{"formula": "wet-etch step in which HF and H3O⁺ in water jointly break the Ti-O bond of the TiO2 cluster model Ti(OH)F2-OTi(OH)3", "case": "explicit solvation by 3 further H2O, 1 mol/L etchant with its constituents already together, a pathway other than the lowest identified, initiated by coordination of the new group to the metal", "xc": "ωB97M-V/SMD//B3LYP-D4", "remark": "this method missed its lab check; the metal has fewer neighbors than in many solids, so may react far more easily than its film; the metal may hold too few waters; ωB97M-V's barriers on metals are below measured ones; forms with a further bridge, which can be much lower, were left out", "Gibbs free energy barrier at 25 °C (largest rise from the reactants or any preceding minimum) [kJ/mol]": 65.8}
{"formula": "HfAl2O5 (amorphous)", "case": "one H2 molecule, min.-energy site, 1 cell, d(center–nearest atom) = 2.29 Å in pristine glass, min. contact d(H···O) = 2.01 Å", "xc": "r2SCAN+rVV10", "remark": "not checked against measurements; a learned potential made the glass; for the intact gas, which may also react with the glass", "E(host + dissolved gas) − E(host) − E(free gas) [eV]": 0.34, "change in zero-point energy on dissolution [eV]": 0.15}